DFT results

[DFT (PBEsol)] B2 VRu [Pm-3m], (110) surface, 6.3 Å film: work function = 4.8 eV